DFT results

Crystal, Space group, Method, E_ads(H) from an ML potential on its own relaxed geometry without DFT relaxation [eV]
CaIr2Si2(001) slab, "I4/mmm, no. 139", "learned potential, on a structure that it relaxed and DFT didn't", -0.31